First-principles data

tetragonal Al4Ga3Ba in P4/mmm by r2SCAN → lattice parameter a 4.578 angstrom, length of lattice vector c 8.020 angstrom
rhombohedral CdRbK3P2 in R3m by r2SCAN+D3(BJ) → direction-averaged hole mass m_h (harmonic mean) 2.379 m0
trigonal Co2CdF6(11-20) slab in P-31m, 10.3 Å film by HSE06 → mean nearest-neighbor separation 2.032 angstrom, film thickness measured between the outermost atomic centers 9.990 angstrom, shortest interatomic distance 1.936 angstrom
kusachiite (CuBi2O4), Zn-on-Bi substitution, 1 in 8 by PBEsol+DMFT (remark: not the ground state) → max. long-lived d moment (PM state) 0.795 μB, max. instantaneous d moment 0.924 μB
orthorhombic Sn2BaO3(100) slab in Imma, 9.2 Å film by SevenNet-l3i5 (machine-learned potential) → E_surf 0.59 J/m2
cubic ordered NaBr0.25Cl0.75 in Pm-3m by PBEsol → theoretical density 2.493 g/cc, mean nearest-neighbor separation 2.851 angstrom, lattice parameter a 5.701 angstrom, average distance from Cl to its 6 nearest neighbors 2.851 angstrom, average distance from Br to its 6 nearest neighbors 2.851 angstrom
tetragonal AlAg4(100) slab in I4/m, 9.5 Å film by MACE-MPA-0 (machine-learned potential) → E_surf 0.99 J/m2
monoclinic CdI3 in C2, Cl-on-I substitution (site 2 of 4), 1 in 36 by HSE12s → computed largest energy gap near the Fermi level 2.417 eV, computed energy gap between occupied and unoccupied states 2.417 eV
zinc-blende CdSe in F-43m by LDA (remark: doubtful: it includes the strain energy of another functional's geometry) → formation enthalpy -0.51 eV atom⁻¹ [observed: CdSe (wurtzite, P63mc): formation enthalpy -34.6 kcal/mol (298 K)]
monoclinic Pd4Sc5Si6 in C2/m, W-on-Sc substitution (12-fold site), 1 in 10 by mBEEF (remark: doubtful: it includes the strain energy of another functional's geometry) → substitutional energy 3.14 eV
orthorhombic CoFeSi(010) slab in Pnma, 3.7 Å film by LDA → magnetization M 1.09 μB per atom
orthorhombic Al2Ga5N7 in Imm2, O-on-N substitution (site 2 of 4), 7.14% O by MS0 → computed largest energy gap near the Fermi level 1.860 eV, computed energy gap between occupied and unoccupied states 0.000 eV
TaNb3C5 in Cm by PET-OMat-S (machine-learned potential) → formation enthalpy -0.09 eV atom⁻¹
rhombohedral In7Te10 in R32, Ni-on-In substitution (site 1 of 3), 1 in 14 by MACE-MPA-0 (machine-learned potential) → substitutional energy 1.21 eV
BiSbSe3, free-standing 2D crystal by PBEsol+D3 → EA 4.91 eV
triclinic ReAgKBrCl5 in P1 by MACE-MPA-0 (machine-learned potential) → average volume per atom 31.5 A^3/atom
orthorhombic CoNbP(010) slab in Pnma, 3.6 Å film by r2SCAN+rVV10 → N(E) within ~0.2 eV of E_F 0.651 states/eV per atom
MgZnO2 in Cmmm, neutral Zn vacancy (site 2 of 2), 24-atom cell, from the pure elements by PBEsol → formation enthalpy 4.24 eV
tetragonal Nb8Ta(100) slab in I4/mmm, 14.7 Å film by r2SCAN+SOC (remark: doubtful: it includes the strain energy of another functional's geometry) → E_surf 2.43 J/m2
monoclinic Ni4Pd3PtSi8 in Pm, neutral Pd vacancy (site 1 of 3), 32-atom cell, from the pure elements by PET-MAD-S 1.6 (machine-learned potential) → formation enthalpy 2.39 eV
triclinic ordered Pt2Ge0.2Si0.8 in P-1, Ga-on-Si substitution (site 2 of 2), 1 in 8 by r2SCAN+SOC (remark: doubtful: it includes the strain energy of another functional's geometry) → substitutional energy 0.31 eV
trigonal PtTiSe3Te in P3m1, Sb-on-Pt substitution, 1 in 4 by HSE06+D3(BJ) → N(E) within ~0.4 eV of E_F 0.313 states/eV per atom
TaWSSe3 in P3m1 by r2SCAN → N(E) within ~0.4 eV of E_F 0.340 states/eV per atom
ScZrGe4 in Amm2, (010) surface, 7.6 Å film by PBEsol → N(E) within ~0.2 eV of E_F 0.644 states/eV per atom